DFT results

orthorhombic TaW₃ in Immm, #71, -1.5% (100) biaxial strain; r2SCAN meta-GGA; lattice constant a: 3.237 Å; lattice constant b: 4.452 Å; lattice constant c: 8.930 Å; density: 18.90 g/cm³; mean distance to the nearest neighbour: 2.739 Å; shortest distance from W to its first shell of neighbours: 2.735 Å
rhombohedral Rb₂K₂MgP₂ in R3̄m, #166; PET-OMat-S (machine-learned potential); lowest optical phonon at the zone centre (negative if imaginary): 50.73 cm⁻¹
orthorhombic GaAlNBi in Pmn2₁, #31, +3.6% biaxial strain parallel to (010), zero out-of-plane strain; DFT-LDA; computed band gap: 0.00 eV
rhombohedral C₄F₆ in R3̄m, #166, +1% (0001) biaxial strain; HSE06+D3; lowest optical phonon at the zone centre (negative if imaginary): -42.71 cm⁻¹
rhombohedral NiCl₃ in R3̄, #148; vdW-DF2; net magnetic moment: 0.25 μB/atom
tetragonal Sc₃CoAg₂ in P4/mmm, #123; MACE-MPA-0 (machine-learned potential); volume: 18.5 Å³/atom
cubic LiBa₂O₆Br in Fm3̄m, #225; DFT (PBEsol); bulk modulus: 91 GPa
hexagonal InAlS₃ in P6₃/mmc, #194, +1% (101̄0) biaxial strain; HSE06@PBE; computed smallest direct gap: 2.135 eV
trigonal MgCu₂F₆ in P3̄1m, #162; CHGNet 0.3.0 (machine-learned potential); lowest optical phonon at the zone centre (negative if imaginary): 110.1 cm⁻¹
TaRhNi4 in F-43m, +1% biaxial strain in the (111) plane; r2SCAN meta-GGA; lattice constant a: 6.613 Å; density: 11.91 g/cm³; mean distance to the nearest neighbour: 2.450 Å; shortest distance from Ta to its first shell of neighbours: 2.727 Å; longest distance from Ta to its first shell of neighbours: 2.879 Å; strain normal to the (111) plane: -0.811 %
tetragonal OsSn₂ in I4/mcm, #140, +1.5% strain applied along the [100] axis; PET-MAD-S 1.6 (machine-learned potential); energy relative to the unstrained cell: 2.234 meV/atom; uniaxial stress, positive in tension: 2.454 GPa
rhombohedral CsNa₂Au₃Sb₂ in R3̄m, #166; OFR2; mean electron effective mass: 0.21 m_e
rhombohedral CBrAs in R3m, #160; r2SCANh; computed band gap: 3.90 eV
trigonal TaSn₃Se₈ in P3̄m1, #164; rev-vdW-DF2; formation energy: -0.41 eV/atom
monoclinic Nb₂Se₉ in C2/c, #15; r2SCAN+D3(BJ); mean electron effective mass: 0.84 m_e
monoclinic CdGePAs in Pc, #7; DFT (PBEsol) (remark: doubtful: the gap is so narrow that the bands may be inverted); hole mass (harmonic mean over directions): 0.058 m_e
InAl3N4 in R3m; DFT (PBEsol); computed smallest direct gap: 1.262 eV
orthorhombic Pt₆GeSi₂ in Fmmm, #69, +1.6% (001) biaxial strain; r2SCAN meta-GGA; density of states within about 0.2 eV of the Fermi level: 0.250 states/eV per atom; mean in-plane stress, positive in tension: 6.444 GPa
monoclinic Rb₂SrCaAsP in Pm, #6, +3% uniaxial deformation along [100], cell otherwise fixed; r2SCAN meta-GGA; mean electron effective mass: 0.26 m_e
tetragonal Cs₂KMoBrCl₅ in I4mm, #107; DFT (PBEsol); largest spin moment on one atom: 2.376 μB
cubic Zr₃TiN in Pm3̄m, #221; r2SCAN meta-GGA; formation energy: -0.80 eV/atom
tetragonal Mg₂BeZn₂Te₅ in I4̄m2, #119, -0.8% strain applied along the [110] axis; MS0; energy relative to the unstrained cell: 0.067 meV/atom; uniaxial stress, positive in tension: -0.229 GPa
tetragonal V₅Te₄ in I4/m, #87, pressurized to 6 GPa; r2SCAN meta-GGA (remark: doubtful: the run may have ended in a false, metastable or unconverged electronic or spin state); volume: 19.2 Å³/atom
orthorhombic Ti₃Co₅ in Cmmm, #65, -0.5% strain applied along the [001] axis; BEEF-vdW; density of states within about 0.2 eV of the Fermi level: 0.622 states/eV per atom; spin polarisation near the Fermi level: -16.98 %; largest spin moment on one atom: 0.548 μB